{"compound": "Mo₄As₇P", "space_group": "P3m1, trigonal", "method": "HSE06", "remark": "doubtful: it includes the strain energy of another functional's geometry", "mixing enthalpy with respect to P6̄m2 MoAs₂ and P6̄m2 MoP₂ [meV/atom]": 6.985}